DFT results

cubic BN, Si(B)–Si(B) complex, charge +1, spin 1/2, about C2v symmetry, nucleus: N with 4 B at 1.57 to 1.58 Å, 2.93 Å from the atom with the most spin; HSE06 hybrid DFT; smallest-magnitude principal value of the ¹⁴N hyperfine tensor: 7.76 MHz; ¹⁴N principal hyperfine coupling constant (middle by magnitude): 7.81 MHz; largest-magnitude principal component of the nitrogen-14 hyperfine interaction: 10.1 MHz; core spin-polarisation contribution to the ¹⁴N Fermi contact term: -0.32 MHz
2H-AlN, O(N)–O(N) complex, charge +1, spin 1/2, about Cs symmetry, nucleus: N with 4 Al at 1.88 Å, 3.59 Å from the atom with the most spin; HSE06 hybrid DFT (remark: this charge is never the stable one); smallest-magnitude principal value of the ¹⁴N hyperfine tensor: 34.3 MHz; ¹⁴N principal hyperfine coupling constant (middle by magnitude): 34.5 MHz; largest-magnitude principal component of the nitrogen-14 hyperfine interaction: 43.5 MHz; core spin-polarisation contribution to the ¹⁴N Fermi contact term: -2.28 MHz